Simulation summary

compound	case	theory	remark	result
Hf(HF)NF adsorbed on HfN(100) exposing both Hf and N atoms	-	r²SCAN+rVV10//rev-vdW-DF2	the same calculation in rev-vdW-DF2 missed its lab check; some starts fell apart, so it may be short-lived	formation energy (reference phases: Hf(s), HF(g), NH₃(g), H₂(g)) -3.63 eV
clean Si(001)-(2×1) surface with As as the topmost atomic layer	neutral In atom on Si's site, 2.36 nm² cell	HSE06-D3(BJ)//r²SCAN+rVV10	r2SCAN+rVV10 missed its lab check; its electronic state is in doubt	ΔE_seg (L9 → L3, trough site between dimer rows), <0 favourable -0.54 eV; segregation energy to the 4th atomic layer from the 9th, between the dimer rows (negative = energetically favored) -0.30 eV